Computed values

crystal  space group  case  experiment  theory  remark  result
F  P63/m  -  -  DFT (LDA)  without LO-TO splitting  highest Γ-point phonon frequency 976 cm^-1
anatase O2Ti  I4_1/amd  +1.5% shear strain between [100] and [001]  unstrained O2Ti (anatase, I41/amd): smallest direct gap = 3.5 eV  AK13  -  computed lowest direct bandgap 2.838 eV
Ge2P6SiZn3  C2  -  -  DFT (PBEsol)  -  lowest q = 0 optical phonon frequency ν_opt (minus sign if imaginary) 94.80 cm^-1
InNaTe2  I4/mcm  -  -  M05-2X  -  computed E_gap 3.69 eV
AlFeMn2  F-43m  -  -  PBEsol+DMFT  -  largest paramagnetic-state d-shell local moment at long times 3.170 μB; max. d-shell μ_inst 3.429 μB
CN3Ta2W2  Pmm2  -  -  hybrid DFT (HSE06)  -  computed E_gap 0.00 eV
Li5Se  P-62m  -  -  DFT (PBEsol)  -  lowest q = 0 optical phonon frequency ν_opt (minus sign if imaginary) 49.48 cm^-1
Hf4CuN2S  P-6m2  -  -  DFT (PBEsol)  -  volume per atom 14.3 Å³ per atom
F2N2Zn  C2/m  -  -  vdW-DF2  -  lowest q = 0 optical phonon frequency ν_opt (minus sign if imaginary) 55.33 cm^-1
Ca3Lu2Rh6Y  Cmmm  -  -  DFT (r2SCAN)  -  density of electronic states g(E) within roughly 0.4 eV on either side of the Fermi level 0.362 states/eV per atom
CuMoNbTi  F-43m  -  -  SevenNet-l3i5 (machine-learned potential)  -  K_0 159 GPa
ScPtPdZn  I-4m2  -  -  SCAN+rVV10  -  heat of formation -1.01 eV per atom
Cl5Fr2Na3  C2/m  -  -  DFT (PBEsol)  -  volume per atom 30.3 Å³ per atom
Ba2O6SnTa  P4/mmm  -  -  hybrid DFT (HSE06)  -  computed E_gap 0.00 eV
N4Nb2RuTi  P-3m1  -  -  DFT (PBEsol)  -  C33 717.0 GPa; C44 173.8 GPa; Poisson's ratio (Hill) 0.274; v_L (polycrystal) 8.270 km s⁻¹; shear sound speed (polycrystalline) 4.612 km s⁻¹; elastic Debye temperature θ_D 706.3 K
θ-MnN  I4/mmm  -  MnN (θ, tetragonally distorted rocksalt, I4/mmm): ordered moment = 3.3 μB (for Mn, 298 K, neutron powder diffraction)  r²SCAN+rVV10  -  density of electronic states g(E) within roughly 0.4 eV on either side of the Fermi level 0.300 states/eV per atom; maximum spin magnetic moment on a single atom 3.419 μB
Mo6Ta4TiZr  C2/m  at 2.5 GPa  -  EAM (force field)  without LO-TO splitting  highest Γ-point phonon frequency 278 cm^-1
Ti2PtAl3  Cmmm  -  -  EAM (force field)  doubtful: it relaxed to a cell whose proportions differ from the given one's by over 8%; without LO-TO splitting  highest Γ-point phonon frequency 297 cm^-1
Li3NaSe2  P-4m2  -  -  DFT (PBEsol)  -  lowest q = 0 optical phonon frequency ν_opt (minus sign if imaginary) 93.33 cm^-1; average high-frequency dielectric constant 4.283; directionally averaged long-wavelength refractive index 2.070; n_e − n_o -0.002
Al2CO  I-42d  -  -  DFT (r2SCAN)  -  heat of formation -1.44 eV per atom
AlO4V  F-43m  -  -  DFT (r2SCAN)  -  effective mass of electrons 3.40 m₀
MgCd2Zn2Se5  Imm2  -  -  DFT (r2SCAN)  -  shear sound speed (polycrystalline) 2.003 km s⁻¹; elastic Debye temperature θ_D 226.7 K
NiAs-type ScTe  P63/mmc  +2% biaxial strain in the (11-20) plane  -  DFT (PBEsol)  without LO-TO splitting  highest Γ-point phonon frequency 221 cm^-1
Li4Sb2Sr  R-3m  -  -  r²SCAN+rVV10  -  hole effective mass m_h* harmonically averaged over directions 0.320 m₀